Computed values

We ran PBEsol on cubic intermetallic ScTiNi4 (space group F-43m) and found that its isotropic Poisson ratio (VRH) is 0.293, its polycrystalline P-wave velocity is 6.416 km/s, its vt (polycrystal) is 3.469 km/s and its elastic-constant Debye temperature TD is 495.0 K.